* Ag impurity at the Σ5 (210)[001] symmetric tilt grain boundary in face-centered cubic Rh, site of lowest segregation energy, one solute atom per 0.81 nm²: DFT-r2SCAN shortest Ag-Rh distance from the solute 2.82 Å, Bader charge of the Ag solute 0.07 e, Voronoi volume of the Ag solute 16.9 Å³
* amorphous SiO2 surface with OH at an areal density of 4.1 nm⁻², surface O atom (bonded to Si, and to Hf of the adsorbate; 0.5 Å below the adsorbate-free surface's top heavy atom) beside the adsorbed product of the step (O)2HfCl2* + H2O → (O)2HfCl(OH)* + HCl (earlier: HfCl4 binds at O-H and loses Cl as HCl, then the grafted group loses Cl as HCl to another O-H), surface coverage 0.69 nm⁻²: r²SCAN+rVV10 (remark: one small patch, and a learned potential made the glass; the surface is metastable, as it has a lower form; the product may have lower forms) bond length O-Si 1.59 Å, bond length O-Hf (to the adsorbate) 1.92 Å
* the gas-phase dissociative electron attachment e⁻ + Hf(SiH3)(OMe)3 → Hf(OMe)3⁻ + SiH3: ωB97M-V//ωB97X-D3(BJ) (remark: not checked against measurements) thermochemical threshold energy at 0 K 2.63 eV
* gaseous SnH2Cl⁺, singlet, cation of: chlorodihydridotin: ωB97X-D3(BJ) Hirshfeld charge on the Sn atom 0.94 e, Hirshfeld charge on each H atom 0.03 e, Hirshfeld charge on the Cl atom 0.00 e
* gas-phase dissociation RhCp(CO)(N2) → Rh(CO)(N2) + Cp: B2GP-PLYP-D3(BJ)//ωB97X-D3(BJ) (remark: not checked against measurements) bond dissociation energy at 0 K 3.48 eV
* an isolated pair of neutral Cl and Br atoms, lowest electronic state found, classical scattering by the repulsive part of the potential, by centre-of-mass energy: scalar-relativistic ωB97M-V (remark: not checked against measurements) momentum-transfer cross section (at 100 eV) 3.89 Å², momentum-transfer cross section (at 300 eV) 2.31 Å², momentum-transfer cross section (at 1000 eV) 1.11 Å², momentum-transfer cross section (at 3000 eV) 0.532 Å²
* Cl overlayer of adatoms on Si-terminated TaSi2(10-12), 1.53 nm² surface supercell: RPBE//rev-vdW-DF2 (remark: not checked against measurements) mean formation energy per adsorbate (0.7 per nm², against Cl2(g)) -1.81 eV, mean formation energy per adsorbate (2.6 per nm², against Cl2(g)) -1.80 eV, mean formation energy per adsorbate (3.9 per nm², against Cl2(g)) -1.80 eV, mean formation energy per adsorbate (5.2 per nm², against Cl2(g)) -1.80 eV, mean formation energy per adsorbate (6.5 per nm², against Cl2(g)) -1.74 eV
* gas-phase electron-impact dissociative ionization TeO(OH) + e⁻ → OH⁺ + TeO + 2e⁻: PBE0-D3(BJ)//ωB97X-D3(BJ) (remark: not checked against measurements) thermochemical threshold energy at 0 K 15.63 eV
* cyclo[CH(O)CHCHCHCHCH]* → C6H6* + O* on Mo(111): r²SCAN+rVV10//rev-vdW-DF2 (remark: the same calculation in rev-vdW-DF2 missed its lab check) activation barrier from the adsorbed reactant 0.32 eV
* fluorite-type cobalt disilicide, sulfur at the silicon position (S_Si): RPBE (remark: not checked against measurements) relaxation volume 0.6 Å³, slope of the formation energy with tensile biaxial strain in the (001) plane -5 meV/%, slope of the formation energy with tensile strain under uniaxial stress along [100] -1 meV/%
* bare RuAl(110), F atom (bonded to Ta, and to Ru of the surface; one of 2 alike) of intact adsorbed TaF5, coverage 1.00 per nm²: r²SCAN on r²SCAN+rVV10 geometries Bader charge of F (ground state) -0.67 e, Bader charge of F (with the core hole, counting its charge) -0.02 e, adsorbate's gain of Bader electrons with the core hole (which overstates the charge transfer) 0.56
* clean W(110), reaction Mo(CO)6 → Mo(CO)5* + CO* at a full inhibitor layer of bis(dimethylamino)dimethylsilane (bound by SiMe2(NMe2)2 → SiC4H12N* + C2H6N*; 1.3 per nm²), 1.48 nm² surface unit cell: r²SCAN+rVV10 (remark: not checked against measurements; other bonds change too; the inhibitors move aside, over an unknown barrier) reaction energy (from the separated reactants to the adsorbed products) -2.70 eV
* layered hexagonal (held flat) GaN with Zn on 25% of the cation sites and Zr on 25% of the cation sites, stress-free, one quasi-random Ga24Zn12Zr12N48 cell: r²SCAN+rVV10 effective coordination number of Ga 3.7, mean bond length of Ga 1.975 Å, effective coordination number of Zn 3.7, mean bond length of Zn 2.053 Å, effective coordination number of Zr 4.4, mean bond length of Zr 2.105 Å
* reaction Ru(EtCp)(dmpd)* + O* → Ru(CH3C(CH)CHC(CH2)CH3)(EtCp)* + OH* on Ru(10-15), dmpd: 2,4-dimethylpentadienyl: harmonic transition-state theory on RPBE//rev-vdW-DF2 log10 of the backward rate constant in s⁻¹ (300 °C, per site at unit coverages) 0.0
* electron attachment to an isolated Pd(OH)2 molecule with dissociation into neutral Pd(OH) and the OH⁻ anion: r²SCAN-D4//ωB97X-D3(BJ) (remark: not checked against measurements) thermochemical threshold energy at 0 K 1.26 eV
* Ca-doped polar orthorhombic Hf0.5Zr0.5O2 (Pca2₁) with Ca on 3.12% of cation sites and charge-compensating vacancies on 1.56% of O sites, film orientation (111), biaxial strain -3%, one Zr16Hf15CaO63 SQS, switching path: uniform, polar ↔ spacer layer swap: r²SCAN+rVV10 mean travel of the anions relative to the cations 0.536 Å, effective charge of an anion over its travel -1.98 e
* Si(100)-(2×1) with the dangling bond of every dimer atom saturated by one Cl, Ru atom (in O4Ru; bonded to 4 O, and to Si of the surface) of reacted RuO4 (split into Ru (on Si) and 4 × O (on Si)), surface coverage 0.85 nm⁻²: PBEsol ΔSCF on r²SCAN+rVV10 geometries (remark: not checked against measurements; other products may be lower; less sure, as electrons probably drifted into a level that the hole pulls down; less sure for a transition metal in a compound) core-level Ru 3d5/2 binding-energy shift (relative to Ru bonded to 4 O in gaseous RuO4) -10.46 eV
* GaN(10-10) slab with 6.1 HCl per nm² adsorbed on its originally bare surface, surface unit cell of 0.99 nm²: r²SCAN+rVV10 mean Bader charge (added Cl bonded to 1 Ga) -0.61 e, mean Cl-Ga bond length (added Cl bonded to 1 Ga) 2.154 Å
* tin at the coincidence-lattice interface of rhodium (111) with the oxygen-terminated (0001) face of α-quartz SiO2, A = 0.81 nm² per solute, coincidence lattice of 13:4 surface meshes, azimuthal rotation 13.9°, SiO2 strained by -1.5% and -1.5%: DFT-PBEsol (remark: not checked against measurements; an idealized interface, with no sites tried inside the SiO2) segregation energy from a substitutional site in bulk Rh (negative if bound) (most stable site) -0.96 eV
* H_i in an a-HfO2 stack between TiN(001) electrodes with 5.2 O/nm² in excess, d = 2.4 Å from the electrode's outermost plane, interface 1, 8.6×10¹³ cm^-2: DFT-HSE06 (remark: one site in one model) number of Bader electrons that the electrode gains from the defect 0.32, Bader charge of the H atom 0.59 e
* amorphous In-Ga-Zn-O (In:Ga:Zn = 1:3:6), H atom (neighbours Ga at 1.55 Å (which has 3 O); nearest O at 2.67 and 2.73 Å) at an O vacancy holding two H (charge 0; as two H on metals; the missing O was bonded to 1 Ga and 3 Zn; nearest metals Zn at 2.0 Å, Zn at 2.1 Å, Ga at 2.6 Å, Zn at 2.8 Å and Zn at 3.3 Å): DFT-r2SCAN (remark: such values missed their lab check, which had only other elements; a learned potential made the glass) quadrupole coupling C_Q of ²H 0.075 MHz, field-gradient asymmetry η 0.02
* amorphous In-Ga-Zn-O (In:Ga:Zn = 2:1:1), Zn atom (bonded to 4 O at 1.90 to 2.08 Å), defect-free, melt-quenched sample 7: r²SCAN with semicore states (remark: such values missed their lab check; a learned potential made the glass) quadrupole coupling C_Q of ⁶⁷Zn -21.9 MHz
* Ru_4 on β-Si3N4(10-10) (4.5 NH2 nm⁻² and 4.5 NH nm⁻²), most stable flat-lying geometry: r²SCAN+rVV10 (remark: may include a change of the surface itself) shortest Ru-Ru distance within the cluster 2.27 Å, shortest distance to a surface N atom 2.19 Å, net Bader charge on the cluster -0.06 e, net Hirshfeld spin moment on the cluster 7.6 μB, adhesion energy against the free cluster frozen in this shape (positive if bound) 3.45 eV
* monoclinic (P21/c) Hf0.5Zr0.5O2 with V on 6.25% of the cation sites and N on 3.12% of the anion sites, stress-free, one quasi-random Hf15Zr15V2O62N2 cell: DFT (LDA) (remark: not checked against measurements) mean optical permittivity 5.38